a (100)-oriented Rb2AgBiCl6 surface (I4/m, No. 87) (14.6 Å film) was studied in PET-OMAD-S (machine-learned potential), where its surface energy equals 0.18 J/m2. Within PBEsol+DMFT, Ni substituting for Co in MnRhCoSi (F-43m) (1 in 8) is found to have a largest lasting moment of a d shell in the paramagnet of 3.619 μB and a largest instantaneous moment of a d shell of 3.765 μB.